Simulation summary

trigonal HgSbTeO₆ (space group P312) by r2SCAN+rVV10 -> ω_p,a 2.88 eV, b-axis plasma frequency 2.88 eV, ω_p,c 1.64 eV, plasma frequency maximized over polarization directions 2.88 eV